Computed values

compound & space group & method & μ_h (AMSET, 900 K) [cm²/(V s)] & p-type PF_max (AMSET, 900 K) [μW/(cm K²)] & thermoelectric power from AMSET for 10¹⁹ holes/cm³ at 900 K [uV/K] & p-type zT_max at 900 K for an assumed κ_lat & second-best-axis μ_p at 900 K computed with AMSET [cm²/(V s)] & 1/τ_POP (holes, pure crystal, 900 K) [per ps] \\
\hline
LiZnPS4 & I-4 & AMSET without the carriers' screening of phonons (r2SCAN's bands fitted to HSE06's, with spin-orbit coupling) & 2 & 3.9 & 528 & 0.30 & 2 & 588.5 \\